Calculated properties

RuFeLaSrO6 (Pc, monoclinic) / DFT-r2SCAN / G 74 GPa / elastic modulus 194 GPa
Fe5CoGa2 (Pbam) / DFT-r2SCAN / G 71 GPa / elastic modulus 185 GPa
Fe6ZrGe4 (R-3m, rhombohedral) / DFT-r2SCAN / G 62 GPa / elastic modulus 164 GPa
MnReF6 (R-3) / r²SCAN+U / G 18 GPa / elastic modulus 41 GPa
ScTe5 (P-1) / DFT-r2SCAN / G 12 GPa / elastic modulus 29 GPa
TaBaRbS4 (Pnma, orthorhombic) / r²SCAN+rVV10 / G 12 GPa / elastic modulus 31 GPa
Li2ZrTeO6 (R3) / DFT-r2SCAN / G 97 GPa / elastic modulus 235 GPa
Ir2Co (Immm, orthorhombic) / DFT-r2SCAN / G 169 GPa / elastic modulus 428 GPa
BaMn2(PO4)2 (R-3) / r²SCAN+U / G 42 GPa / elastic modulus 104 GPa
SbSeS5 (P1, triclinic) / r²SCAN+rVV10 / G 5 GPa / elastic modulus 12 GPa
LN-type zinc tin trioxide / DFT-PBEsol / G 76 GPa / elastic modulus 201 GPa
SnCdAg2Te3S (P1, triclinic) / DFT-r2SCAN / G 13 GPa / elastic modulus 37 GPa
PdRb2F6 (P63mc, hexagonal) / r²SCAN+rVV10 / G 15 GPa / elastic modulus 38 GPa
GaScO3 (P63cm, hexagonal) / DFT-r2SCAN / G 92 GPa / elastic modulus 239 GPa
Re2YSiC (Pnma, orthorhombic) / DFT-r2SCAN / G 95 GPa / elastic modulus 249 GPa
GaSb2Te (P4/mmm, tetragonal) / r²SCAN+rVV10 / G 22 GPa / elastic modulus 60 GPa
Sn2SeS (P21/m, monoclinic) / r²SCAN+rVV10 / G 20 GPa / elastic modulus 51 GPa
In4Pt4Ba3 (I-43m, cubic) / DFT-r2SCAN / G 14 GPa / elastic modulus 38 GPa
Fe3MnBi4O12 (P1, triclinic) / r²SCAN+U / G 46 GPa / elastic modulus 120 GPa
brownmillerite Fe2Sr2O5 (Ima2, orthorhombic) / r²SCAN+U / G 57 GPa / elastic modulus 149 GPa
BGGS (BaGa2GeS6) (P1, triclinic) / DFT-r2SCAN / G 18 GPa / elastic modulus 47 GPa
RbH3P2O6 (P-1, triclinic) / r²SCAN+rVV10 / G 11 GPa / elastic modulus 28 GPa
SnRh3 (P63/mmc, hexagonal) / DFT-r2SCAN / G 82 GPa / elastic modulus 218 GPa
YOs2Si2 (I4/mmm) / DFT-r2SCAN / G 92 GPa / elastic modulus 236 GPa
InPd2Te (P-6m2, hexagonal) / DFT-PBEsol / G 29 GPa / elastic modulus 81 GPa
tetraindium tritelluride (In4Te3) (Pnnm, orthorhombic) / DFT-PBEsol / G 17 GPa / elastic modulus 44 GPa
W2Gd2O9 (P21/c, monoclinic) / r²SCAN+U / G 58 GPa / elastic modulus 153 GPa
Pt5Nb (Cmmm, orthorhombic) / DFT-r2SCAN / G 88 GPa / elastic modulus 239 GPa
Y2Ir5P2 (R-3m) / DFT-r2SCAN / G 99 GPa / elastic modulus 257 GPa
Zn5SeS4 (I-4) / r²SCAN+rVV10 / G 34 GPa / elastic modulus 90 GPa
Ca2SrLi4Si2N6 (C2/m, monoclinic) / DFT-r2SCAN / G 73 GPa / elastic modulus 179 GPa
Ga3Co4Ge (Im-3m, cubic) / DFT-r2SCAN / G 84 GPa / elastic modulus 219 GPa